According to HSE06 ΔSCF, an O atom (bonded to 4 Hf at 2.13 to 2.25 Å; 3.0 Å from the defect's centre; 2.7 Å into the monoclinic HfO2 from the interface) at an O vacancy (charge 0; 3.5 Å into the monoclinic HfO2 from the interface) in a stack of amorphous SiO₂ with a monoclinic HfO₂(001) overlayer (remark: atoms' shifts narrowly missed their lab check; one small model of the interface) has a core-level O 1s binding-energy shift (relative to the same atom without the defect) of -0.08 eV. According to r2SCAN+rVV10, the reaction Al-O + NH3 → Al-NH2 + H-O of one molecule with one Al-O bond in amorphous LaAlO3 (at one 1.79 Å bond picked as typical, with the attacked Al bonded to 4 O, and the leaving O to 2 Al and 1 La at angles of 93° and 126° to the bond) (remark: barely checked against measurements; a learned potential made the glass; other bonds change too; probably about 0.2 eV too low, to judge by coupled cluster on molecules; the search is unsure in glasses with a metal; includes the molecule's move from another atom, where it may react more easily; the attacked bond doesn't fully break) has an activation barrier (from the molecule's lowest state beside the bond) of 1.24 eV. At the r2SCAN+rVV10 level, Y adatom on a free-standing 1T-TiS₂ monolayer containing a single top-layer S vacancy (at the saddle point for penetration through the sheet) shows a deformation energy of the sheet of 4.74 eV. At the HSE06 level, a Sc-for-Sn substitution in cassiterite (O₂Sn) (charge +1, spin 1, about C2v symmetry, nucleus: Sn with 6 O at 2.00 to 2.18 Å, 2.18 Å from the atom with the most spin, mean of 2 alike) (remark: the isotropic part lacks core polarization) shows a principal ¹¹⁹Sn hyperfine value (smallest in size) of 57.1 MHz, a principal ¹¹⁹Sn hyperfine value (middle in size) of 59.0 MHz and a principal ¹¹⁹Sn hyperfine value (largest in size) of 65.2 MHz. At the harmonic transition-state theory on optB88-vdW//rev-vdW-DF2 level, the reaction MoH* + H* → Mo* + H2* on Mo/Si-terminated tetragonal MoSi2(110) (remark: the same calculation in rev-vdW-DF2 missed its lab check on barriers) shows a log10 of the forward rate constant in s⁻¹ (200 °C, per site at unit coverages) of 8.4, a log10 of the forward rate constant in s⁻¹ (300 °C, per site at unit coverages) of 9.2, a log10 of the forward rate constant in s⁻¹ (400 °C, per site at unit coverages) of 9.8 and a log10 of the backward rate constant in s⁻¹ (300 °C, per site at unit coverages) of 11.4. At the r²SCAN level, Co diffusion by exchange with a vacancy in cubic Ni₃Si (No. 221) (substitutional on the Ni site, paired with a Ni vacancy, chemical potentials limited by the elemental phases or spontaneous vacancy formation, competing compounds neglected) (remark: this method missed its lab check; an upper bound; diffusion in real samples may be far faster) shows an activation energy of diffusion with equilibrium vacancies (Ni-rich) of 2.69 eV and an activation energy of diffusion with equilibrium vacancies (Si-rich) of 2.11 eV. At the RPBE//r2SCAN+rVV10 level, the reaction O(surface) + H2S(g) → S(surface) + H2O(g) on initially bare bixbyite Y₂O₃(111) carrying 4.6 substitutional S per nm² on O sites (surface unit cell of 1.94 nm²) (remark: not checked against measurements; a rebuilt layer, which a real surface needn't reach) shows a mean reaction energy (from zero up to this coverage) of 0.12 eV and a mean reaction energy (from 3.1 per nm² up to this coverage) of 0.20 eV. According to HSE06 on r2SCAN geometries, Si3N4 (P31c) (α-Si3N4-type structure, in tension along [0001], other stresses relaxed) (remark: the same calculation in r2SCAN missed its lab check) has an ideal tensile strength (estimated at r2SCAN's peak strain) of 63.4 GPa. According to ωB97X-D3(BJ), gaseous MnEt(CO)4 (name: tetracarbonyl(ethyl)manganese) has a shortest Mn-C distance (center to ligand) of 1.807 Å, a longest Mn-C distance (center to ligand) of 2.040 Å, a smallest C-Mn-C angle of 88 degrees and a largest C-Mn-C angle of 176 degrees. According to r²SCAN, a Ga atom (bonded to 4 O; to 5 O without the defect; 3.35 Å from the defect) at interstitial H (charge -1; as H on metal; nearest metals Zn at 1.7 Å, Zn at 1.7 Å, Ga at 2.9 Å, Zn at 3.1 Å and Ga at 3.4 Å) in amorphous phase of In-Ga-Zn-O with 1:3:6 cation stoichiometry (remark: not checked against measurements; a learned potential made the glass; usually not the lowest form at this charge; without the cell's charged background, about 0.2 eV higher per unit of positive charge; with the core hole its sign may differ) has an initial-state Ga 1s binding-energy shift (relative to its element's mean in the defect-free film) of -0.35 eV and an initial-state Ga 1s binding-energy shift (relative to the same atom without the defect) of 0.10 eV. At the LC-ωPBE-D3(BJ)/SMD//B3LYP-D4 level, the aqueous cleavage of the Y-O bond of Y(OH)2(H2O)-OY(OH)2(H2O) (a cluster model of Y2O3) by H2O2 (keeping its O-O bond) (3 further explicit waters, etchant at 1 mol/L, an alternative to the lowest path found, a path on which the metal first binds the new group) (remark: this method missed its lab check; the metal has fewer neighbors than in many solids, so may react far more easily than its film; the metal may hold too few waters; ωB97M-V's barriers on metals are below measured ones; forms with a further bridge, which can be much lower, were left out) shows a Gibbs energy barrier at 25 °C (largest rise from the reactants or any minimum reached first) of 46.9 kJ/mol. At the PBEsol on r2SCAN+rVV10 geometries level, a free-standing (010) film of 6 cation layers cut from polar orthorhombic (Pca21) Hf0.5Zr0.5O2 (polar axis c, Hf and Zr in alternate planes, with 1 × (O replaced by NH) on each face per 27 Å² cell) (remark: not checked against measurements; the bare film is only metastable) shows an energy change from the bare film (per O replaced by NH, taking up NH3 and giving off H2O, negative if favorable) of 1.237 eV.